Calculated properties

formula & symmetry & case & method & thermopower at 600 K for a doping level of 1e+18 cm⁻³ [uV/K] & thermopower at 600 K for a doping level of 1e+19 cm⁻³ [uV/K] & thermopower at 600 K for a doping level of 1e+20 cm⁻³ [uV/K] & thermopower at 600 K for a doping level of 1e+21 cm⁻³ [uV/K] \\
\hline
SrBa$_2$S$_3$ & Immm, orthorhombic & electrons & HSE06 + spin-orbit coupling & -588 & -391 & -201 & -62 \\
HgAg$_2$GeTe$_2$S$_2$ & Fmm2, orthorhombic & holes & HSE06 + spin-orbit coupling & 363 & 435 & 253 & 92 \\